Simulation summary

Calculations on the reaction [C6H13S]* + Ru(tmm)(CO)3 → [C6H13S]Ru(tmm)(CO)2* + CO (Ru(tmm)(CO)3 = tricarbonyl(trimethylenemethane)ruthenium) at a full inhibitor layer of hexanethiol (bound by HexSH → C6H13S* + ½ H2; 6.1 per nm²) on clean Cu(111) surface (lateral cell area 1.48 nm², under 10 Pa of gas) with transition-state theory on r2SCAN+rVV10 (remark: not checked against measurements; a structure isn't fully relaxed; from a constrained structure, not a true saddle; its electronic state is in doubt; with estimated vibrations) yield a log10 of the forward prefactor in s⁻¹ at 250 °C, with the adsorbed state as the initial state of 12.6 and a log10 of the forward rate constant from the adsorbed state (s⁻¹) at 250 °C of -76.7.
Calculations on the reaction [C2H4S2]H* + Hf(NMe2)4 → [C2H4S2]Hf(NMe2)3* + HNMe2 (Hf(NMe2)4 = tetrakis(dimethylamido)hafnium) at a full inhibitor layer of 1,2-ethanedithiol (bound by ethanedithiol → C2H5S2* + ½ H2; 3.2 per nm²) on clean Ru(0001) surface (lateral cell area 1.57 nm², under 10 Pa of gas) with transition-state theory on r2SCAN+rVV10 (remark: not checked against measurements; with estimated vibrations) yield a log10 of the forward prefactor in s⁻¹ at 250 °C, with the adsorbed state as the initial state of 8.6.
With transition-state theory on r2SCAN+rVV10, we obtain for the reaction HfCl4 → HfCl3* + Cl* at a full inhibitor layer of 3-hexyne (bound by hexyne + H* → C6H11*; 2.8 per nm²), less one molecule per cell, on wurtzite CoO(0001) with 5.7 bridging OH per nm² (a model of cobalt's native oxide) (1.40 nm² cell, gas at 10 Pa) (remark: not checked against measurements; with estimated vibrations) a log10 of the forward prefactor in s⁻¹ at 250 °C, with the adsorbed state as the initial state of 13.1 and a log10 of the forward rate constant from the adsorbed state (s⁻¹) at 250 °C of 10.2.
With transition-state theory on r2SCAN+rVV10, we obtain for the reaction [C6H6N]* + Hf(NMe2)4 → NMe2* + [C6H6N]Hf(NMe2)3 (Hf(NMe2)4 = tetrakis(dimethylamido)hafnium) at a full inhibitor layer of aniline (bound by aniline → C6H6N* + ½ H2; 3.5 per nm²), less one molecule per cell, on W(110) with a (2×1) array of threefold-coordinated O adatoms at a coverage of 0.5 ML (lateral cell area 1.70 nm², under 10 Pa of gas) (remark: not checked against measurements; from a constrained structure, not a true saddle; with estimated vibrations) a log10 of the forward prefactor in s⁻¹ at 250 °C, with the adsorbed state as the initial state of 8.1 and a log10 of the forward rate constant from the adsorbed state (s⁻¹) at 250 °C of -11.3.
With transition-state theory on r2SCAN+rVV10, we obtain for the reaction LaCp3 → La(C5H5)2* + C5H5* (LaCp3 = tris(cyclopentadienyl)lanthanum) at a full inhibitor layer of aniline (bound by aniline → C6H6N* + ½ H2; 4.5 per nm²) on clean TiN (100) facet (lateral cell area 1.78 nm², under 10 Pa of gas) (remark: not checked against measurements; a surface atom is drawn up, over an unknown barrier; from a constrained structure, not a true saddle; its electronic state is in doubt; with estimated vibrations) a log10 of the forward prefactor in s⁻¹ at 250 °C, with the adsorbed state as the initial state of 12.7 and a log10 of the forward rate constant from the adsorbed state (s⁻¹) at 250 °C of -62.9.
Calculations on the reaction MoOCl3* + H2 → MoHCl3(OH)* on amorphous Ta2O5 with 4.7 OH per nm², carrying the product of O-H* + MoOCl4 → O-MoOCl3* + HCl (1.27 nm² cell, gas at 10 Pa) with transition-state theory on r2SCAN+rVV10 (remark: not checked against measurements; one patch of a glass that a learned potential made; the precursor's own reaction is doubtful; the slab has a lower form; with estimated vibrations) yield a log10 of the forward prefactor in s⁻¹ at 250 °C, with the adsorbed state as the initial state of 10.4 and a log10 of the forward rate constant from the adsorbed state (s⁻¹) at 250 °C of -7.6.
With transition-state theory on r2SCAN+rVV10, we obtain for the reaction [C4H9S]* + Ta(NtBu)(NMe2)3 → NMe2* + [C4H9S]Ta(NtBu)(NMe2)2 (Ta(NtBu)(NMe2)3 = (tert-butylimido)tris(dimethylamido)tantalum) at a full inhibitor layer of butanethiol (bound by BuSH → C4H9S* + ½ H2; 5.9 per nm²) on clean Mo(110) surface (lateral cell area 1.54 nm², under 10 Pa of gas) (remark: not checked against measurements; a surface atom is drawn up, over an unknown barrier; an inhibitor lifts off the surface, over an unknown barrier; from a constrained structure, not a true saddle; with estimated vibrations) a log10 of the forward prefactor in s⁻¹ at 250 °C, with the adsorbed state as the initial state of 9.7 and a log10 of the forward rate constant from the adsorbed state (s⁻¹) at 250 °C of -73.1.
Calculations on the reaction Ru(dmpd)* + H2 → RuH(dmpd)* + H* (with that H on an atom that held the fragment) on amorphous WO3 with 4.1 OH per nm² (a model of tungsten's native oxide), carrying the product of O-H* + Ru(dmpd)2 → O-Ru(dmpd)* + Hdmpd (1.46 nm² cell, gas at 10 Pa) with transition-state theory on r2SCAN+rVV10 (remark: not checked against measurements; an unconfirmed saddle; one patch of a glass that a learned potential made; the path was followed in a higher electronic state; the precursor's own reaction is doubtful; with estimated vibrations) yield a log10 of the forward prefactor in s⁻¹ at 250 °C, with the adsorbed state as the initial state of 12.7 and a log10 of the forward rate constant from the adsorbed state (s⁻¹) at 250 °C of -2.6.
Calculations on the reaction O-H* + HfCpCl3 → O-HfCl3* + CpH (HfCpCl3 = trichloro(cyclopentadienyl)hafnium) at a full inhibitor layer of aniline (bound by aniline + OH* → C6H6N* + H2O; 4.2 per nm²), less one molecule per cell, on amorphous HfO2 with 6.7 OH per nm² (1.19 nm² cell, gas at 10 Pa) with transition-state theory on r2SCAN+rVV10 (remark: not checked against measurements; one patch of a glass that a learned potential made; with estimated vibrations) yield a log10 of the forward prefactor in s⁻¹ at 250 °C, with the adsorbed state as the initial state of 12.0 and a log10 of the forward rate constant from the adsorbed state (s⁻¹) at 250 °C of -0.7.
Calculations on the reaction MoCl5 → MoCl4* + Cl* (opening one of the surface's Si-Ge bonds) on Si0.5Ge0.5(100), with OH on each dimer's Si and H on its Ge, on alternate sides of the row (1.22 nm² cell, gas at 10 Pa) with transition-state theory on r2SCAN+rVV10 (remark: this method missed its lab check on sticking probabilities; one random arrangement of the alloy; with estimated vibrations) yield a log10 of the forward prefactor in s⁻¹ at 250 °C, with the adsorbed state as the initial state of 12.1 and a log10 of the forward rate constant from the adsorbed state (s⁻¹) at 250 °C of 2.5.
Calculations on the reaction Ru(acac)2(CO)2 → Ru(acac)(CO)2* + acac* (Ru(acac)2(CO)2 = bis(acetylacetonato)dicarbonylruthenium) on clean Pt(111) surface (lateral cell area 1.67 nm², under 10 Pa of gas) with transition-state theory on r2SCAN+rVV10 (remark: this method missed its lab check on sticking probabilities; a higher saddle may lie on the way; its electronic state is in doubt; the adsorbed molecule has a nearly broken bond; the saddle may be that of another motion; with estimated vibrations) yield a log10 of the forward prefactor in s⁻¹ at 250 °C, with the adsorbed state as the initial state of 14.5 and a log10 of the forward rate constant from the adsorbed state (s⁻¹) at 250 °C of 4.6.
Calculations on the reaction Ru(C6H6)(chd) → Ru(C6H6)* + chd (Ru(C6H6)(chd) = (benzene)(1,3-cyclohexadiene)ruthenium) on β-Si$_{3}$N$_{4}$(0001) with mixed OH/NH termination (6.0 and 6.0 groups per nm², respectively) (lateral cell area 1.50 nm², under 10 Pa of gas) with transition-state theory on r2SCAN+rVV10 (remark: this method missed its lab check on sticking probabilities; a higher saddle may lie on the way; a lower path may exist; a structure isn't fully relaxed; the saddle covers only part of the step; the saddle may be that of another motion; the slab has a lower form; with estimated vibrations) yield a log10 of the forward prefactor in s⁻¹ at 250 °C, with the adsorbed state as the initial state of 12.6 and a log10 of the forward rate constant from the adsorbed state (s⁻¹) at 250 °C of -23.4.
With transition-state theory on r2SCAN+rVV10, we obtain for the reaction [C2H6N]* + Ru(tmm)(CO)3 → [C2H6N]Ru(tmm)(CO)2* + CO (Ru(tmm)(CO)3 = tricarbonyl(trimethylenemethane)ruthenium) at a full inhibitor layer of (dimethylamino)trimethylsilane (bound by SiMe3(NMe2) → SiC3H9* + C2H6N*; 0.7 per nm²) on dehydrated a-SiO$_{2}$ (1.4 free OH nm⁻², strained and exposed Si) (lateral cell area 1.45 nm², under 10 Pa of gas) (remark: not checked against measurements; an unconfirmed saddle; one patch of a glass that a learned potential made; the slab has a lower form; with estimated vibrations) a log10 of the forward prefactor in s⁻¹ at 250 °C, with the adsorbed state as the initial state of 12.7 and a log10 of the forward rate constant from the adsorbed state (s⁻¹) at 250 °C of -9.0.
Calculations on the reaction MoO2Br* + H2 → (MoO2Br·H2)* (with its H-H bond parted) on O-MoO$_{2}$Br*-bearing hydroxylated monoclinic ZrO$_{2}$($\bar{1}$11) (4.5 bridging OH per nm²), from O-H* + MoO$_{2}$Br$_{2}$ → O-MoO$_{2}$Br* + HBr (lateral cell area 1.33 nm², under 10 Pa of gas) with transition-state theory on r2SCAN+rVV10 (remark: not checked against measurements; with estimated vibrations) yield a log10 of the forward prefactor in s⁻¹ at 250 °C, with the adsorbed state as the initial state of 11.2 and a log10 of the forward rate constant from the adsorbed state (s⁻¹) at 250 °C of -5.0.
With transition-state theory on r2SCAN+rVV10, we obtain for the reaction O-[C3H9Si]* + MoO2(acac)2 → O-MoO(acac)2(O[C3H9Si])* (MoO2(acac)2 = bis(acetylacetonato)dioxomolybdenum) at a full inhibitor layer of (dimethylamino)trimethylsilane (bound by SiMe3(NMe2) + H* → SiC3H9* + C2H7N; 2.7 per nm²) on amorphous Al$_{2}$O$_{3}$ surface bearing 7.2 OH groups per nm² (lateral cell area 1.11 nm², under 10 Pa of gas) (remark: not checked against measurements; one patch of a glass that a learned potential made; the slab has a lower form; with estimated vibrations) a log10 of the forward prefactor in s⁻¹ at 250 °C, with the adsorbed state as the initial state of 10.2 and a log10 of the forward rate constant from the adsorbed state (s⁻¹) at 250 °C of -6.9.
With transition-state theory on r2SCAN+rVV10, we obtain for the reaction Ru(EtCp)2 → C14H17Ru* + H* (by C-H scission; Ru(EtCp)2 = bis(ethylcyclopentadienyl)ruthenium) at a full inhibitor layer of pyridine (bound by pyridine → C5H4N* + H*; 2.0 per nm²), less one molecule per cell, on amorphous MoO3 with 4.1 OH per nm² (a model of molybdenum's native oxide) (1.46 nm² cell, gas at 10 Pa) (remark: not checked against measurements; an unconfirmed saddle; its electronic state is in doubt; one patch of a glass that a learned potential made; with estimated vibrations) a log10 of the forward prefactor in s⁻¹ at 250 °C, with the adsorbed state as the initial state of 13.6 and a log10 of the forward rate constant from the adsorbed state (s⁻¹) at 250 °C of -7.5.